First-principles data

diamond cubic Si in Fd-3m, Au on Si's site next to interstitial Fe, charge 0, spin 3/2, about Cs symmetry, nucleus: Si with 4 Si at 2.35 to 2.41 Å and 1 Fe at 2.64 Å, 2.64 Å from the atom with the most spin by PBEsol on HSE06 geometries (remark: another electronic state than HSE06's; not a gapped ground state in this method; the isotropic part lacks core polarization) => isotropic HFCC of ²⁹Si -2.15 MHz, anisotropic ²⁹Si hyperfine constant b (A∥ = a + 2b) -1.10 MHz
4H-SiC in P63mc, hexagonal, boron dopant on a silicon site next to a magnesium dopant on a silicon site, 4H polytype, charge 0, spin 3/2, on the quasi-cubic site of Si and the quasi-cubic site of Si, about C1 symmetry, nucleus: Si with 4 C at 1.88 to 1.90 Å, 1.88 Å from the atom with the most spin by r2SCAN on HSE06 geometries (remark: the ground state is unsure; the isotropic part lacks core polarization) => isotropic HFCC of ²⁹Si 11.3 MHz, anisotropic ²⁹Si hyperfine constant b (A∥ = a + 2b) -0.42 MHz
β-Si3N4 in P63/m, Al on Si's site next to B on Si's site, charge -1, spin 1/2, about Cs symmetry, nucleus: Si with 4 N at 1.73 to 1.76 Å, 3.22 Å from the atom with the most spin, mean of 2 alike by DD-PBE0 on HSE06 geometries (remark: the isotropic part lacks core polarization) => isotropic HFCC of ²⁹Si 3.64 MHz, anisotropic ²⁹Si hyperfine constant b (A∥ = a + 2b) -0.59 MHz
zinc-blende Si0.5Ge0.5 in F-43m, cubic, chromium dopant on a silicon site, an ordered alloy, charge 0, spin 1, about Td symmetry, nucleus: Si with 4 Ge at 2.40 Å, 7.86 Å from the atom with the most spin, mean of 12 alike by DD-PBE0 on HSE06 geometries (remark: may be spin-contaminated; the isotropic part lacks core polarization) => isotropic HFCC of ²⁹Si 1.50 MHz, anisotropic ²⁹Si hyperfine constant b (A∥ = a + 2b) 0.56 MHz